Calculated properties

[EAM (force field)] Co2AgCu (P4mm): shear modulus (VRH average) = 44.53 GPa, modulus of elasticity (Hill average) = 120.3 GPa, stiffness matrix element C11 = 202.0 GPa, stiffness matrix element C12 = 76.35 GPa, stiffness matrix element C13 = 122.9 GPa, stiffness matrix element C33 = 166.6 GPa
[PET-OMAD-S (machine-learned potential)] ordered Ta₀.₅Nb₀.₅N (#187): shear modulus (VRH average) = 180.7 GPa, modulus of elasticity (Hill average) = 452.7 GPa, stiffness matrix element C11 = 527.8 GPa, stiffness matrix element C12 = 201.6 GPa, stiffness matrix element C13 = 187.2 GPa, stiffness matrix element C33 = 538.8 GPa